Task: estimate the r2SCAN result for MgCo6As2P2 (space group Amm2).
Answer: ρλ figure of merit along the worst transport axis 37.0 ×10⁻¹⁶ Ω m² and current spin polarisation P 54 %

Task: estimate the r2SCAN result for In3MoHf4 (space group P4/mmm).
Answer: ρλ figure of merit along the worst transport axis 86.4 ×10⁻¹⁶ Ω m²

Q: What does r2SCAN give for Ni8Fe2As (space group C2/m)?
A: The ρλ figure of merit along the worst transport axis is 14.5 ×10⁻¹⁶ Ω m² and the current spin polarisation P is 71 %.

Task: estimate the r2SCAN result for IrNiLa4 (space group C2/m).
Answer: ρλ figure of merit along the worst transport axis 27.1 ×10⁻¹⁶ Ω m² and current spin polarisation P 1 %

Task: estimate the r2SCAN result for Mn3Ta2Si (space group P6_3/mmc).
Answer: ρλ figure of merit along the worst transport axis 21.1 ×10⁻¹⁶ Ω m²

Q: What does r2SCAN give for RhNi6Zr2 (space group C2/m)?
A: The ρλ figure of merit along the worst transport axis is 14.7 ×10⁻¹⁶ Ω m² and the current spin polarisation P is 4 %.

Q: What does r2SCAN give for MoTa2 (space group I4/mmm)?
A: The ρλ figure of merit along the worst transport axis is 11.9 ×10⁻¹⁶ Ω m².

Task: estimate the r2SCAN result for Sc3Ag2Ga4 (space group C2/m).
Answer: ρλ figure of merit along the worst transport axis 22.3 ×10⁻¹⁶ Ω m²

Q: What does r2SCAN give for BiPd3P (space group Imma)?
A: The ρλ figure of merit along the worst transport axis is 19.7 ×10⁻¹⁶ Ω m².

Q: What does r2SCAN give for PtNi2Hf2 (space group P4/mbm)?
A: The ρλ figure of merit along the worst transport axis is 14.9 ×10⁻¹⁶ Ω m².

Task: estimate the r2SCAN result for Fe6CaAs4 (space group P-6m2).
Answer: ρλ figure of merit along the worst transport axis 87.4 ×10⁻¹⁶ Ω m²

Q: What does r2SCAN give for Ni3ScAs2 (space group C2/m)?
A: The ρλ figure of merit along the worst transport axis is 35.4 ×10⁻¹⁶ Ω m².